Computed values

With r2SCAN meta-GGA, we obtain for BaMnPdAs2 in I-4m2 a volume of 22.6 Å³/atom.